Calculated properties

[PBEsol] Ti2Pt2GeSi (space group P-4m2, no. 115), +1.5% biaxial strain in (001), no Poisson relaxation: strain energy = 8.351 meV atom⁻¹, average in-plane normal stress (+ tensile, − compressive) = 5.283 GPa
[GFN1-xTB (tight binding)] Ge3Si2 (space group R3m, no. 160), +1.5% biaxial strain parallel to (100): strain energy = 4.820 meV atom⁻¹, average in-plane normal stress (+ tensile, − compressive) = 2.132 GPa
[LDA] YSc2In2N5 (space group Imm2, no. 44), +1% biaxial strain parallel to (001): strain energy = 3.087 meV atom⁻¹, average in-plane normal stress (+ tensile, − compressive) = 4.062 GPa
[PET-OMAD-S (machine-learned potential)] TaNbN2 (space group P-6m2, no. 187), +1.8% shear, axes [1-100] and [0001]: strain energy = 1.977 meV atom⁻¹, tangential stress = 3.477 GPa